Crystal & Space group & Functional & Result \\
\hline
gordonite (MgAl2(PO4)2(OH)2·8H2O) & - & r2SCAN & compression modulus 63 GPa \\
Ge2LaNi5 & Immm & r2SCAN & lanthanum 5d density of states at the Fermi energy per eV per lanthanum atom 0.36; lanthanum 4f density of states at the Fermi energy per eV per lanthanum atom 0.051; nickel 3d density of states at the Fermi energy per eV per nickel atom 0.67; germanium 4s density of states at the Fermi energy per eV per germanium atom 0.017; germanium 4p density of states at the Fermi energy per eV per germanium atom 0.38 \\